| compound | space group | functional | result | lab value |
|---|---|---|---|---|
| NbNi | P4/mmm | LDA | density of states within about 0.2 eV of the Fermi level 0.935 states/eV per atom; mean Fermi velocity 4.316 10⁵ m/s | - |
| La2ScRhZn2 | I4/mmm | SG4 | volume 21.9 Å³ per atom | - |
| CaSb2O6 | C2/m | r2SCAN | theoretical band gap 2.60 eV | CaSb2O6 (layered structure, P-31m): band gap = 3.6 eV |
| Ba2AlBiO6 | Fm-3m | r2SCAN | energy of formation -2.45 eV per atom | - |